LDA (VWN) gives a (001)-cut slab of TaSi2 (around 9 angstroms thick, outermost tantalum swapped out for hafnium) a calculated band gap of 0.00 eV.
PET-OMat-S (machine-learned potential) gives MnRuP2 (P21/m) a VRH shear modulus G of 108.0 GPa, a Hill Young's modulus EH of 273.2 GPa, a νH of 0.265, a longitudinal acoustic velocity (polycrystalline average) of 6.821 km/s, a vt (polycrystal) of 3.860 km/s and a Debye temperature ΘD from the average sound velocity of 551.0 K.
DFT (PBE) gives the V_Zr⁰ defect in ordered Zr0.5Ti0.5Si (Pmc21) (32-atom host supercell, chemical potentials taken from the elemental phases) (remark: doubtful: it includes the strain energy of another functional's geometry) an energy of formation of 3.42 eV.
DFT (PBE) gives LuAl3O6 (R-3) a volume of 9.9 Å3/atom.
optB88-vdW predicts that the Se_S defect (site 1 of 6) in PdTiMoS6 (Cm) (1 out of 30) (remark: doubtful: it includes the strain energy of another functional's geometry) has a substitution energy E_sub of 0.45 eV.
WC gives the (0001) face of NaMo3S3 (P63/m) (11.1 Å slab) a calculated band gap of 0.00 eV.
DFT (PBEsol) predicts that GaAl7 (R-3m) has a density of electronic states g(E) within roughly 0.4 eV on either side of the Fermi level of 0.378 states/eV per atom.
DFT (PBEsol) gives the V_Na⁰ defect in NaYS2 (R-3m) (28-atom host supercell, chemical potentials taken from the elemental phases) an energy of formation of 3.55 eV.
In experiments on SnO2 (P42/mnm), the band gap is 3.6 eV (bulk). PBE0@PBE predicts that rutile SnO2 (P42/mnm) has a calculated largest eigenvalue gap in the neighborhood of the Fermi level of 3.477 eV and a calculated energy separation between the highest filled and lowest empty states of 3.477 eV.
HSEsol predicts that the (11-20) face of AlBN2 (P3m1) (7.1 Å slab) has an E_vac − E_CBM of 2.12 eV.
DFT (r2SCAN) predicts that rhenium-site vanadium in cubic ReO3 (Pm-3m) (1 out of 8) (remark: doubtful: the k-mesh, or the interpolation on it, may be too coarse) has a density of electronic states g(E) within roughly 0.4 eV on either side of the Fermi level of 0.206 states/eV per atom.
DFT (PBEsol) predicts that a sheet of TaIrTe4 (Pmn21) (2 layers) has a workfunction of 4.32 eV.
In the lab, undoped SiSe2 (phase not stated) shows a band gap of 2.4 eV. r2SCAN+D3(BJ) predicts that the V_Se⁰ defect in SiSe2 (Ibam) (cell size N_atoms = 48) has a calculated largest eigenvalue gap in the neighborhood of the Fermi level of 1.837 eV and a calculated energy separation between the highest filled and lowest empty states of 1.837 eV.
r2SCAN+D3(BJ) predicts that ordered Rb0.5K0.5Bi2 (I-4m2) has a calculated band gap of 0.00 eV.
DFT (PBEsol) gives Ba4TiSn3O12 (Im-3m) (remark: doubtful: it includes the strain energy of another functional's geometry) a formation energy of -2.51 eV atom⁻¹.
As measured, Ga2O3 (R-3c) has a band gap of 5.1 eV (α, corundum). hybrid DFT (HSE06) predicts that alpha-Ga2O3 has a calculated largest eigenvalue gap in the neighborhood of the Fermi level of 4.522 eV and a calculated energy separation between the highest filled and lowest empty states of 4.522 eV.
DFT-LDA gives ordered K1.5Na0.5Te (P-4m2) a K2Te–Na2Te mixing energy (Fm-3m endmembers as reference) of 24.16 meV atom⁻¹.
DFT (PBEsol) predicts that the Sr_Na defect (9-fold site) in Na6S5O (P3) (1 out of 18) (remark: doubtful) has a net spin magnetisation per cell of 0.332 μB and a highest spin moment of any atom of 0.039 μB.
DFT (PBE) predicts that TaNbV2O10 (Pm) has a direction-averaged optical dielectric constant of 5.319 and a mean long-wavelength refractive index of 2.306.
LAK gives a freestanding sheet of SnSb2Te4 (R-3m) (thickness 1 layer) an IP of 4.75 eV.
When SrMnO3 (cubic, Pm-3m) is measured, the ordered moment is 2.6 μB (for Mn, 77 K). WC gives hexagonal SrMnO3 (P63/mmc) (remark: not the ground state) a highest spin moment of any atom of 2.401 μB.
SevenNet-l3i5 (machine-learned potential) gives the (100) surface of CuCrF4 (Cmmm) (13.5 Å film) a surface energy of 0.57 J m⁻².
Experiment gives bulk MnSe (NaCl type, Fm-3m) a band gap of 2.5 eV. DFT (PBE) gives the (001) face of MnSe (Fm-3m) (7.7 Å slab) a calculated band gap of 0.00 eV.
DFT-LDA gives the (100) surface of Li2CaSiO4 (I-42m) (5.0 Å film) an IP of 6.75 eV.
PBEsol0 predicts that ScInO3 (P63/mmc) has a calculated largest eigenvalue gap in the neighborhood of the Fermi level of 4.659 eV and a calculated energy separation between the highest filled and lowest empty states of 4.659 eV.
DFT (PBEsol) gives the (110) surface of HfCoIrSi2 (Cmme) (7.1 Å film) an average nearest-neighbor distance ⟨dNN⟩ of 2.331 Å, a distance between the top and bottom atomic planes of the slab of 5.966 Å and a shortest interatomic distance d_min of 2.147 Å.
As measured, CdF2 (Fm-3m) has an ionisation energy of 11.7 eV (photoemission threshold, UPS). DFT (PBEsol) gives the (111) face of fluorite CdF2 (15.8 Å slab) an IP of 8.29 eV.
rev-vdW-DF2 gives the As_Te defect in t-Te (1 out of 27) (remark: doubtful) a substitution energy E_sub of 0.16 eV.
MS2 gives the In_Mg defect in C15b MgCu4Sn (1 out of 4) a density of electronic states g(E) within roughly 0.4 eV on either side of the Fermi level of 0.173 states/eV per atom.
DFT-LDA gives a neutral Ge vacancy (site 2 of 6) in SiGe (Cm) (36-atom cell) a mean outward NN displacement Δr around the defect of -0.313 Å and a largest atomic shift in the host crystal of 0.401 Å.
PET-OMat-S (machine-learned potential) predicts that Ga6As3PSb2 (P1) has a volume of 25.2 Å3/atom.
DFT (r2SCAN) predicts that the Zn_Si defect (10-fold site) in CoNiSi4 (R-3m) (1 out of 16) has a density of electronic states g(E) within roughly 0.4 eV on either side of the Fermi level of 0.251 states/eV per atom.